Task: estimate the DFT (PBEsol) result for Ag5Ni3 [Cmmm].
Answer: electronic DOS in a window of about ±0.4 eV centered on the Fermi energy 1.228 states/eV per atom, DOS spin polarization near EF -25.12 %, arithmetic mean of the Voigt and Reuss shear moduli 43.13 GPa, Young's modulus E in the Hill approximation 117.8 GPa, Γ-point frequency of the computational cell's topmost phonon branch 223.6 cm⁻¹ and maximum spin magnetic moment on a single atom 0.284 μ_B

Task: estimate the EV93 result for a SbAlTe3(010) slab [P2_1/m] (film 4.0 angstroms in thickness).
Answer: IP 5.14 eV

Task: estimate the DFT (PBEsol) result for an I_Cl center in NbRb2Cl6 [Fm-3m] (site fraction 1/24).
Answer: electronic DOS in a window of about ±0.4 eV centered on the Fermi energy 0.772 states/eV per atom

Q: What does r2SCAN meta-GGA give for Ir6Cu6Al11Ga [P1] (middle pair) (remark: doubtful: the cells may differ in a second way, such as a distortion that only some of them made, so their differences needn't come from the stated change)?
A: The pair binding energy (negative = bound) is -0.170 eV.